Simulation summary

Compound  Space group  System  Functional  Work function [eV]
Ag5Al2(110)  I4/mmm  4.3 Å film  HSEsol  4.42